First-principles data

compound; space group; case; theory; net spin moment of the cell [μB]; largest spin moment on one atom [μB]
YTaO4; P21; F substitutional on O (next to 2 Ta), 12.5% F doping; RPBE; 1; 0.473